First-principles data

With optB88-vdW//rev-vdW-DF2, we obtain for O adatom on Mo(110) precovered with 3.6 Br atoms per nm² (in-plane cell area 1.12 nm²) (remark: the same calculation in rev-vdW-DF2 missed its lab check on clean surfaces) a formation energy relative to H2O(g) and H2(g) of -1.85 eV and a shift in adsorption energy vs. the clean surface (positive if weaker) of 0.06 eV.

Calculations on a two-atom system of uncharged Ag and Sb in free space (head-on approach along the lowest potential curve found, at the stated c.m. energy) with scalar-relativistic ωB97M-V (remark: not checked against measurements) yield a closest-approach distance at 1000 eV of 0.720 Å and a closest-approach distance at 3000 eV of 0.521 Å.

Calculations on a C atom (bonded to H, N and C; one of 2 alike) of intact adsorbed pyridine on OH-terminated m-ZrO2(-111) (4.5 bridging OH nm⁻²) (adsorbed at an areal density of 0.75/nm²) with HSE06 ΔSCF on r2SCAN+rVV10 geometries (remark: not checked against measurements) yield a core-level C 1s binding-energy shift (relative to C bonded to H, N and C in gaseous pyridine) of -0.58 eV.

With r2SCAN, we obtain for an O atom (bonded to 1 In, 1 Ga and 1 Zn; 3.40 Å from the defect) at interstitial H (charge -1; as a hydroxyl; nearest metals In at 2.6 Å, In at 2.7 Å, In at 2.9 Å, Ga at 3.1 Å and In at 3.3 Å) in low-density amorphous structure of InGaZnO4 at 5.53 grams per cubic centimetre (remark: not checked against measurements; a learned potential made the glass; metals trap two of the electrons, and in HSE06 such forms are almost never as stable as charge +1; without the cell's charged background, about 0.2 eV higher per unit of positive charge; with the core hole its sign may differ) an O 1s binding energy shift in the initial-state approximation, relative to the O mean in the pristine film of -0.06 eV and an O 1s binding energy shift without final-state effects, relative to the same atom in the absence of the defect of -0.02 eV.

Calculations on V_O near the orthorhombic Hf0.5Zr0.5O2(100)/amorphous SiO2 interface (3.0 Å into the orthorhombic Hf0.5Zr0.5O2 from interface 2, at a site bonded to 2 Hf + 1 Zr, Fermi level at the VBM of orthorhombic Hf0.5Zr0.5O2, against O2 molecules) with HISS (remark: one site in one model; not checked against measurements) yield an E_f (q = +2) of -3.57 eV and an E_f (q = +1) of 1.27 eV.

With ωB97X-D3(BJ), we obtain for gaseous COI2⁻ (doublet, anion of: diiodooxocarbon) a Hirshfeld charge on C of 0.03 e, a Hirshfeld charge on O of -0.19 e, a per-atom I Hirshfeld charge of -0.42 e, a Hirshfeld spin density on C of 0.20, a Hirshfeld spin density on O of -0.04 and a Hirshfeld spin density on each iodine atom of 0.42.

Calculations on the gas-phase dissociative ionization e⁻ + Ni(CO)2(OH2) → Ni(CO)2 + H2O⁺ + 2 e⁻ with r2SCAN-D4//ωB97X-D3(BJ) (remark: not checked against measurements) yield a thermochemical threshold at 0 K of 13.05 eV.

Calculations on the gas-phase ion-pair formation e⁻ + Ir(PF3)4 → Ir(PF3)3⁺ + PF3⁻ + e⁻ with B2GP-PLYP-D3(BJ)//ωB97X-D3(BJ) (remark: not checked against measurements) yield a thermochemical threshold at 0 K of 9.70 eV.

With PBEsol, we obtain for vacancy-compensated La-doped Hf0.5Zr0.5O2 in the antipolar Pbca structure, 6.25% La on cation sites, 1.56% V_O on O sites (epitaxial constraint: polar phase (111), biaxial strain +1%, orientation of lowest energy for this phase, 1 SQS, Hf15Zr15La2O63) (remark: not checked against measurements) a min(apc, bpc, cpc) of 5.060 Å, an intermediate axis length of the pseudocubic unit cell of 5.115 Å and a longest pseudocubic lattice constant of 5.281 Å.

With r2SCAN, we obtain for one C atom captured by the N monovacancy in tantalum mononitride (No. 187) (C coordinated by 6 Ta, vacancy formation energy included, C from CH4 releasing H2, removed N referenced to elemental N) (remark: not checked against measurements) an E_sol (no ZPE) of 2.84 eV and a dissolution energy including zero-point vibrational energy of 2.29 eV.

With transition-state theory on optB88-vdW//r2SCAN+rVV10, we obtain for the reaction O-H* + Ru(PhEt)(Et-chd) → O-Ru(Et-chd)(PhEt·H)* (Ru(PhEt)(Et-chd) = (1-ethyl-1,4-cyclohexadiene)(ethylbenzene)ruthenium) on a-HfO2 slab with 6.7 surface OH per nm² (supercell area 1.19 nm², p_gas = 10 Pa) (remark: r2SCAN+rVV10 missed its lab check on sticking probabilities; a lower path may exist; crowded by its periodic images; one patch of a glass that a learned potential made; the product can fall back, so it assumes a further step that takes 1 s; with estimated vibrations) a log10 of the net rate per site in s⁻¹ at 150 °C, for this reaction in the absence of competing ones of -12.5, a log10 of the net rate per site in s⁻¹ at 250 °C, for this reaction in the absence of competing ones of -11.4, a log10 of the net rate per site in s⁻¹ at 350 °C, for this reaction in the absence of competing ones of -12.2 and a log10 of the net rate per site in s⁻¹ at 450 °C, for this reaction in the absence of competing ones of -12.8.

With harmonic transition-state theory on optB88-vdW//rev-vdW-DF2, we obtain for the elementary step CCHCHCHO* + * → CCHCHCO* + H* on Ru(10-11) (remark: the same calculation in rev-vdW-DF2 missed its lab check on barriers) a 200 °C forward rate constant, log10(k/s⁻¹) of 10.0, a 300 °C forward rate constant, log10(k/s⁻¹) of 10.5, a 400 °C forward rate constant, log10(k/s⁻¹) of 10.9 and a log₁₀(k_−1/s⁻¹), reverse step, per site with θ = 1 for each reacting adsorbate, T = 300 °C of 6.5.